Formula, Symmetry, System, Theory, Formation energy from the elements [eV atom⁻¹]
trigonal Fe9F31, #164, -, r2SCAN+U, -2.3
Ti2GeWN6, Pna21, -, r2SCAN meta-GGA, -0.9
tetragonal Ba4Sb2Te, #122, -, r2SCAN+rVV10, -1.6
AlSiCN, Pna21, -, r2SCAN meta-GGA, -0.8
Mo4CrMnFe2Pt8, P4/mmm, -, r2SCAN meta-GGA, -0.4
TiTa3C, P21/m, -, r2SCAN meta-GGA, -0.4
monoclinic Ti2Ba2Te5, #13, -, r2SCAN meta-GGA, -1.4
orthorhombic Zn2RuRe2P3, #62, -, r2SCAN+rVV10, -0.3
monoclinic In3As5F12, #9, -, r2SCAN+rVV10, -2.0
simple cubic Bi, Pm-3m, no spin, r2SCAN+rVV10, 0.1
orthorhombic SnZrGe2, #63, -, r2SCAN meta-GGA, -0.4
In4WO5, P21/c, -, r2SCAN meta-GGA, -1.5